{"formula": "AgNCO", "sg": "R3m", "xc": "PET-MAD-S 1.6 (machine-learned potential)", "softest optical mode frequency at q = 0 (negative if unstable) [1/cm]": 69.70}
{"formula": "CsLi2Br3", "sg": "P-4m2", "xc": "LDA", "B0 [GPa]": 23}
{"formula": "PbCd3S4", "sg": "Pm", "case": "+1.5% biaxial strain in the (001) plane", "xc": "HSE06", "volume [A^3/atom]": 27.9}
{"formula": "SiCl3", "sg": "R-3", "xc": "LDA", "computed lowest direct band-gap energy E_dir [eV]": 4.963}
{"formula": "Al2Si4Se11", "sg": "P-1", "xc": "rev-vdW-DF2", "computed electronic band gap [eV]": 1.37}
{"formula": "Nb4Ag3", "sg": "P6/mmm", "case": "on the lattice of Nb4Cu3", "xc": "r²SCAN", "average nearest-neighbor distance [Å]": 2.529, "average nearest-neighbor distance at the 4-coordinate Ag site [Å]": 2.472}
{"formula": "ordered Hf0.5Ti1.5P", "sg": "I4mm", "xc": "PET-OMat-S (machine-learned potential)", "volume [A^3/atom]": 15.5}
{"formula": "VNi2Al", "sg": "Fm-3m", "xc": "HSE06", "DOS near EF (about ±0.2 eV) [states/eV per atom]": 0.404, "average Fermi velocity [10⁵ m/s]": 4.790}